When HfSn3O8 (P-42m) is calculated with r²SCAN, the average electron effective mass is 0.26 m0.

When HfWO5 (Pmc2_1) is calculated with WC, the average electron effective mass is 1.64 m0.

When Al2PAs (R3m) (+1.5% uniaxial strain along [0001]) is calculated with LDA, the average electron effective mass is 0.33 m0.

When Pb3HfZr2O9 (P3m1) (-1.5% biaxial strain in the (0001) plane) is calculated with PBEsol, the average electron effective mass is 0.35 m0.

When Li2TaNbO6 (R-3) is calculated with PBEsol, the average electron effective mass is 0.61 m0.

We ran PBE on ZrSiC2 (P63mc) and found that its average electron effective mass is 0.47 m0.

We ran PBEsol on In2GaAlO6 (Cm) (-1% biaxial strain in the (001) plane) and found that its average electron effective mass is 0.22 m0.

When titanium dioxide (TiO2) (P3_221) (+1.6% uniaxial strain along [1-100], other dimensions held) is calculated with PBEsol, the average electron effective mass is 1.14 m0. Measurements on unstrained TiO2 (anatase, I41/amd) find an electron mass of 1 m_e (smallest effective mass, slightly oxygen-deficient).

When Cs2LiSbBr6 (Amm2) is calculated with PBE, the average electron effective mass is 0.15 m0.

We ran PBEsol on PbZnGeSe4 (I-4) and found that its average electron effective mass is 0.75 m0.

We ran TPSS on wurtzite MgO (P63mc) and found that its average electron effective mass is 0.35 m0.

When Ga2AlN3 (P3m1) (+1.5% biaxial strain in the (0001) plane) is calculated with PBEsol, the average electron effective mass is 0.21 m0.